[DFT (r2SCAN)] ruthenium (space group P6₃/mmc, #194), Mo_Ru + O_i defect complex, cell with 96 lattice sites, defect–defect distance 3.12 Å, 2 bridging host atoms, O 4-fold coordinated to Ru: shortest O-Ru distance = 1.88 Å